Simulation summary

Crystal, Symmetry, Case, Theory, Remark, E_form [eV]
Ni3IrSc2, #166, "neutral missing scandium atom (V_{Sc}), 24-atom supercell, referenced to the pure elements", r2SCAN, -, 2.47
Ag3Sr5, #69, "neutral silver self-interstitial (Ag_{i}), Sr-rich limit, 32-atom supercell", r2SCAN, -, 0.97
GaIn6NAs6, #8, "neutral missing indium atom (V_{In}) (site 5 of 6), 42-atom supercell, referenced to the pure elements", r2SCAN, -, 3.46
PtSn2S2Se4, #156, "neutral missing selenium atom (V_{Se}) (site 3 of 4), 63-atom supercell, referenced to the pure elements", HSE06, doubtful: it includes the strain energy of another functional's geometry, 2.36
Zn2Mg2Se3Te, #8, "neutral missing zinc atom (V_{Zn}) (next to 4 Se), 32-atom supercell, referenced to the pure elements", AM05, doubtful: it includes the strain energy of another functional's geometry, 3.34
InPd14Sb, #123, "neutral indium-on-palladium antisite (In_{Pd}) (site 2 of 5), 32-atom supercell, referenced to the pure elements", HSE06, doubtful: it includes the strain energy of another functional's geometry, -2.26
Y2PdGa, Fm-3m, "neutral Pd-on-Y antisite, 32-atom cell, from the pure elements", mBEEF, doubtful: it includes the strain energy of another functional's geometry, 1.03
RhSrGe2Si, #107, "neutral silicon-on-germanium antisite (Si_{Ge}), 25-atom supercell, referenced to the pure elements", HSE06, doubtful: it includes the strain energy of another functional's geometry, 0.01
InAu2Pd, #123, "neutral missing indium atom (V_{In}), 32-atom supercell, referenced to the pure elements", LDA, doubtful: it includes the strain energy of another functional's geometry, 1.68
Ag3ZrSc4, #123, "neutral missing zirconium atom (V_{Zr}), 32-atom supercell, referenced to the pure elements", HSE06, doubtful: it includes the strain energy of another functional's geometry, 2.76
FeAlF6, R-3, "neutral Al vacancy, 32-atom cell, from the pure elements", r2SCAN, -, 14.07
Al7In6, #166, "neutral missing aluminum atom (V_{Al}) (12-fold site), Al-rich limit, 26-atom supercell", MACE-MPA-0 (machine-learned potential), -, 0.10
ZnAg7Au3, #143, "neutral missing silver atom (V_{Ag}) (next to 7 Ag, 2 Au and 2 Zn), 33-atom supercell, referenced to the pure elements", PBEsol, -, 0.88
Ga4V2Hf, #139, "neutral vanadium-on-hafnium antisite, 28-atom supercell, referenced to the pure elements", r2SCAN, doubtful, 1.25
Ga2Al2P3As, P1, "neutral Ga-on-P antisite (site 6 of 6), 32-atom cell, from the pure elements", PBEsol, doubtful, 3.40
GaInNAs, #25, "neutral gallium self-interstitial (Ga_{i}), 32-atom supercell, referenced to the pure elements", vdW-DF-cx, doubtful: it includes the strain energy of another functional's geometry, 1.42
Cu2NiMg4, #166, "neutral copper self-interstitial (Cu_{i}), 28-atom supercell, referenced to the pure elements", OFR2, doubtful: it includes the strain energy of another functional's geometry, -0.23
TiSi3O8, #143, "neutral missing oxygen atom (V_{O}) (site 4 of 4), 36-atom supercell, referenced to the pure elements", MACE-MPA-0 (machine-learned potential), -, 5.80
WCs2ClBr5, #107, "neutral tungsten self-interstitial (W_{i}), 36-atom supercell, referenced to the pure elements", r2SCAN, -, 2.74
BiInAg4, #216, "neutral indium-on-bismuth antisite (In_{Bi}), 24-atom supercell, referenced to the pure elements", r2SCAN, doubtful, 0.00
ScLaC, #59, "neutral missing carbon atom (V_{C}), 36-atom supercell, referenced to the pure elements", r2SCAN+SOC, doubtful: it includes the strain energy of another functional's geometry, 1.61
PbAgCsF6, #149, "neutral missing fluorine atom (V_{F}), 27-atom supercell, referenced to the pure elements", r2SCAN, -, 2.85
Al6Ga2Sr, #123, "neutral missing aluminum atom (V_{Al}) (site 3 of 3), 36-atom supercell, referenced to the pure elements", r2SCAN, doubtful, 0.80
Al4As3Sb, #38, "neutral missing aluminum atom (V_{Al}) (site 2 of 5), 48-atom supercell, referenced to the pure elements", PET-OMAD-S (machine-learned potential), -, 2.65
La5Sb3Br, #193, "neutral missing antimony atom (V_{Sb}), 36-atom supercell, referenced to the pure elements", PET-OMat-S (machine-learned potential), -, 3.72
ZnHgS2, #160, "neutral mercury-on-zinc antisite (Hg_{Zn}), 28-atom supercell, referenced to the pure elements", PBEsol, -, 1.16
Ba2CaPd3Bi4, P-4m2, "neutral Pd-on-Bi antisite (site 2 of 3), 30-atom cell, from the pure elements", MACE-MPA-0 (machine-learned potential), -, 0.90
Ta6WMo, I4/mmm, "neutral Mo vacancy, 32-atom cell, from the pure elements", PBEsol, -, 3.21
In5RhYb, #123, "neutral missing rhodium atom (V_{Rh}), 28-atom supercell, referenced to the pure elements", r2SCAN, -, 1.87
Zr5TiN6, P-3m1, "neutral N interstitial, 36-atom cell, from the pure elements", r2SCAN+D3(BJ)-ATM, -, 2.87
RhIr2W, #38, "neutral rhodium-on-tungsten antisite (Rh_{W}) (site 2 of 2), 32-atom supercell, referenced to the pure elements", r2SCAN+SOC, doubtful: it includes the strain energy of another functional's geometry, 1.63
Mg2CdZnSe4, Cm, "neutral Cd interstitial, 32-atom cell, from the pure elements", r2SCAN, -, 2.41